We ran GGA-PBEsol on EuCo2Ge2 (I4/mmm) and found that its density is 8.657 g/cm³, its mean distance to the nearest neighbour is 2.469 Å, its lattice constant a is 3.936 Å, its lattice constant c is 10.28 Å and its mean distance from the Eu site to its 22 nearest neighbours is 3.362 Å. When EuCo2Ge2 (I4/mmm) is measured, a = 4.035, c = 10.46 Å (CeAl2Ga2 type).